Simulation summary

Calculations on an As atom occupying a Ge lattice site (AsGe) in InGeO3 (P-31m) (substitution level 1/6) with PBEsol yield a substitutional energy of 1.9 eV.

Calculations on a Ti atom occupying an Al lattice site (TiAl) in 3R-CuAlO2 (substitution level 1/16) with r2SCAN+rVV10 (remark: doubtful: it includes the strain energy of another functional's geometry) yield a substitutional energy of 1.4 eV.

Calculations on a P atom occupying a S lattice site (PS) (site 2 of 4) in a sheet of TaMo3S4Se4 (substitution level 1/12) with HSE06 yield a substitutional energy of 1.8 eV.

With MACE-MPA-0+D3(BJ) (machine-learned potential), we obtain for Cl substituting for S (site 5 of 6) in Zn4S3Te (Cm) (1 in 12) a substitutional energy of 0.4 eV.

Calculations on a W atom occupying a vanadium lattice site (W_{V}) in Cu3V2O8 (P2_1/c) (substitution level 1/4) with PBEsol (remark: not the ground state) yield a substitutional energy of 0.4 eV.

With LDA, we obtain for a Hf atom occupying a Mo lattice site (HfMo) (next to 4 Mo and 12 Ru) in Ti3Mo3Ru7 (R3m) (substitution level 1/12) (remark: doubtful: it includes the strain energy of another functional's geometry) a substitutional energy of -1.9 eV.

With r2SCAN+rVV10, we obtain for Si substituting for Ga in InGaAl2P4 (Pmm2) (1 in 4) a substitutional energy of 1.6 eV.

Calculations on a Cu atom occupying a Pt lattice site (CuPt) (site 3 of 3) in RhPt5 (P4/mmm) (substitution level 1/45) with SevenNet-0 (machine-learned potential) yield a substitutional energy of -0.1 eV.

With LDA, we obtain for an In atom occupying a Tl lattice site (InTl) in Tl2Hg3Se4 (C2/c) (substitution level 1/8) (remark: doubtful: it includes the strain energy of another functional's geometry) a substitutional energy of 0.1 eV.

With MACE-MPA-0 (machine-learned potential), we obtain for a Mn atom occupying a Ti lattice site (MnTi) in TiCo2NiSi5 (P3m1) (substitution level 1/4) a substitutional energy of 1.1 eV.

With PET-OMat-S (machine-learned potential), we obtain for a Co atom occupying a Cu lattice site (CoCu) in Ni2CuIn2 (P-3m1) (substitution level 1/6) a substitutional energy of 0.6 eV.

With r2SCAN+D3(BJ), we obtain for W substituting for Ba in Ba2BiTaO6 (R-3) (1 in 6) a substitutional energy of 7.3 eV.